First-principles data

According to r2SCAN with HSE06 band edges, HfSi₂ in contact with AlGaAs₂(001) (remark: this method failed a lab check: a barrier's change between two contacts on one III–V crystal; this method failed a lab check: a barrier's change between two nitrides or other such compounds on Si or Ge) has an Ec − EF at the interface of 1.01 eV and an EF − Ev at the interface of 0.731 eV.
At the r2SCAN+rVV10 with HSE06 band edges level, the TiN(001)–HfO₂(210) (polar orthorhombic hafnia type) interface shows an Ec − EF at the interface of 1.77 eV. Experimentally, TiN on HfO2 has a Schottky barrier for electrons of 2.6 eV (polycrystalline ALD film).
At the r2SCAN+rVV10 with HSE06 band edges level, I4/mmm MoSi2(001) on P-1 HfZrO4(001) [baddeleyite (001)] (remark: this method failed a lab check: a barrier's change between two metals on one substrate) shows an Ec − EF at the interface of 0.948 eV and an EF − Ev at the interface of 4.42 eV.
At the r2SCAN+rVV10 with HSE06 band edges level, Fm3̄m Pd(110) deposited on P6₃mc GaN(112̄0), lattice match 2 (remark: this method failed a lab check: a barrier's change between two metals on one substrate) shows an Ec − EF at the interface of 1.49 eV and an EF − Ev at the interface of 1.71 eV. Measurements on Pd on GaN find a Schottky barrier for electrons of 0.93 eV and a Schottky barrier for holes of 1.5 eV (p-type, chemically cleaned, air-exposed, SXPS).